Formula  Case  Functional  Remark  Result
non-crystalline Si3N4 with 4.3 surface NH2 and 4.3 surface NH per square nanometer  reaction N-H* + Mo(cht)(CO)3 → N-Mo(CO)3(cht·H)* (Mo(cht)(CO)3 = tricarbonyl(cycloheptatriene)molybdenum), 1.16 nm² supercell, gas pressure 10 Pa  transition-state theory on rev-vdW-DF2//r²SCAN+rVV10  this method missed its lab check on sticking probabilities; a higher saddle may lie on the way; a lower path may exist; its edge-sharing tetrahedra may be unusually reactive; one patch of a glass that a learned potential made; the product can fall back, so it assumes a further step that takes 1 s; the slab has a lower form; with estimated vibrations  log10(r_net / s⁻¹) per site at 150 °C, competing reactions neglected -20.2; log10(r_net / s⁻¹) per site at 250 °C, competing reactions neglected -19.2; log10(r_net / s⁻¹) per site at 350 °C, competing reactions neglected -18.5; log10(r_net / s⁻¹) per site at 450 °C, competing reactions neglected -18.0
non-crystalline InGaZnO4 formed by cooling at 270 kelvin per picosecond  Ga atom (bonded to 4 O at 1.82 to 1.86 Å), undefected host, quenched structure no. 5  r2SCAN meta-GGA  such values missed their lab check; a learned potential made the glass  ⁷¹Ga quadrupole coupling C_Q (eQV_zz/h) 15.4 MHz; η (EFG) 0.68
corundum-type gallium(III) oxide  H interstitial defect (H_i)  DD-RSH-CAM + a hydrogenic model with r²SCAN's band mass  the host's gap may be too wide; this method missed its lab check  transition level ε(+/0) measured from the VBM 5.89 eV; transition level ε(+/0) measured down from the CBM 0.02 eV
Be and Ti co-doped wurtzite GaN (4.17% and 4.17% of cation sites, respectively)  zero external stress, random alloy modelled by one Ga44Be2Ti2N48 SQS  HSE06 hybrid DFT  not checked against measurements  static dielectric constant perpendicular to c at fixed strain 9.68; static dielectric tensor component ε_33 at fixed strain 10.93
low-cristobalite SiO2(101) (single-silanol coverage: 4.9 nm⁻²)  band of the skeletal bend at Mo bonded to five C and O (mixed with the skeletal bend at C bonded to Mo and O; one mode per cell) at the reacting site after the step Mo(CO)6 → Mo(CO)5* + CO, supercell cross-section 1.6 nm²  DFT (PBEsol)  not checked against measurements; the product may have lower forms  infrared band strength per cell for out-of-plane polarisation 24 km/mol
hydroxylated monoclinic ZrO2(-111), with 4.5 bridging OH per nm²  reaction Mo(CO)6 → Mo(CO)5* + CO, 1.33 nm² cell  ωB97M-V//r²SCAN+rVV10  r2SCAN+rVV10 missed its lab check on barriers  activation energy E_a referenced to the adsorbed state 1.13 eV; apparent barrier (transition state vs. separated reactants) 0.37 eV
splitting of chemisorbed N(CH3)2 into adsorbed CH3NCH2 and a hydrogen adatom on Al-terminated Al3Ta(110)  -  harmonic transition-state theory on rev-vdW-DF2  this method missed its lab check on barriers  lg(k_fwd/s⁻¹) at 200 °C -0.1; lg(k_fwd/s⁻¹) at 300 °C 2.3; lg(k_fwd/s⁻¹) at 400 °C 4.0; base-10 logarithm of the per-site reverse rate constant in s⁻¹ at 300 °C and unit coverages 9.9
amorphous In-Ga-Zn oxide (In:Ga:Zn = 3:1:2)  In atom (bonded to 5 O; 2.68 Å from the defect) at an O vacancy holding one H (charge -1; as H on metal; the missing O was bonded to 3 In; nearest metals In at 1.5 Å, In at 2.2 Å, Ga at 2.5 Å, In at 2.7 Å and In at 3.5 Å)  HSE06 on r²SCAN geometries  such values missed their lab check, which had only other elements; a learned potential made the glass; it may ionize in a larger cell; metals trap two of the electrons, and in HSE06 such forms are almost never as stable as charge +1; includes a lasting rearrangement of the glass  nuclear quadrupole interaction constant C_Q(¹¹⁵In) -233 MHz